First-principles data

| compound | symmetry | case | method | result |
|---|---|---|---|---|
| ordered In0.2Ga0.8As | I-4 | - | PET-OMAD-S (machine-learned potential) | GH 33.12 GPa; Hill Young's modulus EH 84.08 GPa; elastic stiffness constant C11 97.77 GPa; elastic stiffness constant C12 37.75 GPa; elastic stiffness constant C13 46.35 GPa; elastic stiffness constant C33 90.66 GPa |
| Sc3Sb2Se | Immm | ε_[100] = -3.6%, uniaxial | DFT (PBEsol) | mean atomic volume 22.5 Å³/atom |